With DFT (r2SCAN), we obtain for the La2PdPtZn4 (102) surface [Amm2] (terminated by Zn over PdZn) a work function φ of 4.08 eV.
With DFT (r2SCAN), we obtain for the (110) surface of rock-salt InAs [Fm-3m] (ending in InAs over InAs) a work function φ of 4.74 eV. In experiments on InAs (F-43m), the work function is 4.9 eV (single crystal, (110) face, n-type).
With r2SCAN+rVV10 with HSE06 band edges, we obtain for the point defect La_Bi in alpha-Bi2O5Se (Wyckoff 8d, x = 0.11, y = 0.09, z = 0.47, optimal growth conditions for forming this defect) (remark: Its formation energy is below zero at every Fermi level, so either the crystal takes up this defect in bulk, or a competing phase that would limit it isn't listed) a charge-state +3 formation energy (EF at the VB maximum) of -1.77 eV and a charge-state 0 formation energy (EF at the VB maximum) of -0.12 eV.
Calculations on a random alloy of In0.489Ga0.511As [F-43m] with r2SCAN+rVV10 yield a mean nearest-neighbour In–As distance of 2.61 angstrom and a mean nearest-neighbour Ga–As distance of 2.47 angstrom.
With r2SCAN with HSE06 band edges, we obtain for the point defect O_i in BaMgO2 [Cmcm] (remark: further charges may be stable) a (0/-) level relative to the valence band maximum of 2.74 eV, a (0/-) level's depth below the conduction band minimum of 1.95 eV, a (-/2-) level relative to the valence band maximum of 3.34 eV and a (-/2-) level's depth below the conduction band minimum of 1.35 eV.
Calculations on the point defect Dy_Zn in leiteite (As2O4Zn) with r2SCAN+rVV10 with HSE06 band edges yield an unpaired electron count excluding 4f shells at charge +1 of 0.00, an unpaired electron count excluding 4f shells at charge 0 of 1 and an unpaired electron count excluding 4f shells at charge -1 of 0.00.
With DFT (r2SCAN), we obtain for the Ga2MgO6Te (110) surface [C2/c] (terminated by O over Ga and O) a scalar surface stress ½ Tr f (positive if tensile) of -1.5 N/m.
Calculations on the Al3RhY10 (10-10) surface [P63/mmc] (terminated by 2 Y over Y) with DFT (r2SCAN) yield a work function φ of 2.71 eV.